At the HSE06 hybrid DFT level, an O vacancy with added Cl near the Al$_2$O$_3$/Al$_{0.25}$Ga$_{0.75}$N(0001) interface (Al$_{0.25}$Ga$_{0.75}$N(0001)/a-Al$_2$O$_3$, Ga face, interface 1, distance 0.8 Å into a-Al$_2$O$_3$) (remark: one site in one model; shallow levels aren't counted) shows a thermodynamically stable charge state for all Fermi levels in the Al$_{0.25}$Ga$_{0.75}$N gap of 1 e.

According to HSE06 hybrid DFT, a two-Si-coordinated N dangling bond with extra H near the interface of Si$_3$N$_4$ and the polar faces of Al$_{0.25}$Ga$_{0.75}$N (Al$_{0.25}$Ga$_{0.75}$N(000$\bar{1}$)/a-Si$_3$N$_4$, N face, interface 2, distance 3.4 Å into a-Si$_3$N$_4$) (remark: one site in one model; shallow levels aren't counted; a lower structure may be missing; a form with H as a separate proton is probably lower) has a thermodynamically stable charge state for all Fermi levels in the Al$_{0.25}$Ga$_{0.75}$N gap of 0.00 e.